First-principles data

r²SCAN+D3(BJ)-ATM gives a substitutional lithium impurity at the niobium site in Mg₃Nb₆O₁₁ [No. 164] (1 in 12) a substitutional energy of 1.27 eV.
HSE06 gives MgZn2Se2Te [Imm2] a unit-cell parameter a of 4.179 Å, a cell length b of 12.68 Å and a c of 5.930 Å.
PET-MAD-S 1.6 (machine-learned potential) gives Ta2NbRu3 [P4/mmm] a bulk modulus B of 195 GPa.
HSE03 predicts that the (110) face of Hf₂Pd₂Au [No. 63] (9.3 Å film) has a calculated band gap Eg of 0.00 eV.
r²SCAN+rVV10 gives a substitutional cadmium impurity at the silver site in Ag₃VS₃Se [No. 160] (1 in 12) a total magnetic moment per cell of 1 Bohr magnetons and a maximum local spin moment of 0.864 Bohr magnetons.
r²SCAN+rVV10 gives Ru substituting for Co in CoPd7 [C2/m] (1 in 4) an electronic density of states near the Fermi level (within about 0.4 eV) of 1.038 states/eV per atom, a spin polarisation in the vicinity of the Fermi level of -30.16 %, a total magnetic moment per cell of 19.11 Bohr magnetons and a maximum local spin moment of 2.378 Bohr magnetons.
PBEsol gives a substitutional chlorine impurity at the carbon site (site 1 of 2) in Hf₄NbC₂N₃ [No. 8] (1 in 6) a substitutional energy of 2.88 eV.
r2SCAN gives Be substituting for Si in Ni3Si [Pm-3m] (1 in 8) a unit-cell parameter a of 3.456 Å, an average distance from the impurity site to the 12 nearest atoms of 2.433 Å and a lattice volume change on a per-atom basis of -0.714 %.
r2SCAN gives a substitutional aluminum impurity at the tin site in MgPbSnS₃ [No. 156] (1 in 4) a substitutional energy of -0.32 eV.
PET-OMat-S (machine-learned potential) gives the (010) face of AuAsTe₄ [No. 12] (4.2 Å film) a surface energy per unit area of 0.18 J/m2.
rev-vdW-DF2 gives a substitutional tin impurity at the tantalum site in L12 TaCo₃ (1 in 8) (remark: doubtful: it includes the strain energy of another functional's geometry) a substitutional energy of 1.55 eV.
r²SCAN+SOC gives a neutral tin monovacancy (next to 1 Ag and 6 Au) in Au₅Ag₃In₆Sn₂ [No. 25] (32-atom cell, from the pure elements) (remark: doubtful) a ΔEf of 0.88 eV.
PBEsol+U gives a neutral Mg vacancy (site 2 of 2) in Mg2PbMnO6 [R3] (40-atom cell) a total magnetic moment per cell of 10 Bohr magnetons and a maximum local spin moment of 3.060 Bohr magnetons.
PBEsol gives La₂C₂O [No. 15] a unit-cell parameter a of 13.64 Å, a cell length b of 4.290 Å, a c of 6.675 Å, a theoretical density of 5.713 g/cm^3, an avg. NN distance rNN of 2.007 Å and a cell angle beta (conventional cell) of 108.9 degrees.
optB88-vdW predicts that a neutral barium monovacancy in BaPdTe [No. 194] (24-atom cell) has a calculated highest occupied to lowest unoccupied eigenvalue gap of 0.000 eV.
HSE12s predicts that Ba₂PtCuZn₆ [No. 166] has an electronic density of states near the Fermi level (within about 0.2 eV) of 0.484 states/eV per atom.